DFT results

* CO/ZrSi$_{2}$(021) (c < a < b setting, Si-terminated): rev-vdW-DF2 smallest bond length between C of the adsorbate and Zr of the surface 2.26 Å, C-O bond length of the adsorbed species 1.15 Å